Calculated properties

initially bare Si0.5Ge0.5(100), with buckled dimers (p(2×2)), after adsorbing 4.9 Cl per nm², 1.23 nm² cell
functional: rev-vdW-DF2//r²SCAN+rVV10
remark: one random arrangement of the alloy; r2SCAN+rVV10 missed its lab check on level shifts
shift of the vacuum level from the unmodified surface (against the potential deep in the slab): 0.89 eV

α-quartz SiO2(10-10) with 7.6 vicinal silanols per nm², after replacing 5.3 OH per nm² by F, 1.31 nm² surface cell
functional: r²SCAN+rVV10
shift of the vacuum level from the unmodified surface (against the potential deep in the slab): 0.45 eV

hydroxylated MgO(111) (13.1 bridging OH/nm²) after OH → Br exchange at 3.3 sites per nm², 0.92 nm² surface cell
functional: rev-vdW-DF2//r²SCAN+rVV10
shift of the vacuum level from the unmodified surface (against the potential deep in the slab): 2.82 eV

initially bare tetragonal SrTiO3(001), TiO2-ended, after replacing 7.4 O per nm² by 2 Cl each, 1.21 nm² cell
functional: RPBE//r²SCAN+rVV10
remark: a rebuilt layer, which a real surface needn't reach
shift of the vacuum level from the unmodified surface (against the potential deep in the slab): 1.29 eV

fluorinated rutile GeO2(110), with 5.6 terminal F and 5.6 bridging F per nm², after replacing 0.9 O per nm² by 2 F each, 1.07 nm² cell
functional: HSE06//r²SCAN+rVV10
remark: a rebuilt layer, which a real surface needn't reach; sensitive to the slab's thickness
shift of the vacuum level from the unmodified surface (against the potential deep in the slab): -0.25 eV

clean GaAs(110) surface after uptake of 0.7 O atoms/nm², 1.35 nm² surface cell
functional: HSE06//r²SCAN+rVV10
remark: a rebuilt layer, which a real surface needn't reach; r2SCAN+rVV10 missed its lab check on level shifts
shift of the vacuum level from the unmodified surface (against the potential deep in the slab): -0.03 eV

reconstructed, initially clean β-Si₃N₄(0001) surface with 2.7 adsorbed Cl atoms per nm², 1.50 nm² surface cell
functional: r²SCAN+rVV10
remark: a rebuilt layer, which a real surface needn't reach
shift of the vacuum level from the unmodified surface (against the potential deep in the slab): 0.25 eV

H-terminated Ge(110) (one H per top Ge atom) with 0.7 H per nm² replaced by Cl, 1.36 nm² surface cell
functional: r²SCAN+rVV10
remark: this method missed its lab check on level shifts
shift of the vacuum level from the unmodified surface (against the potential deep in the slab): 0.24 eV

diamond(111), with one H on each top C atom, after adsorbing 9.1 O per nm², 0.88 nm² surface cell
functional: HSE06//r²SCAN+rVV10
remark: r2SCAN+rVV10 missed its lab check on level shifts
shift of the vacuum level from the unmodified surface (against the potential deep in the slab): 1.32 eV

restructured clean m-ZrO₂(001) after adsorption of 11.2 HF molecules per nm², 1.07 nm² surface cell
functional: HSE06//r²SCAN+rVV10
remark: a rebuilt layer, which a real surface needn't reach
shift of the vacuum level from the unmodified surface (against the potential deep in the slab): -0.85 eV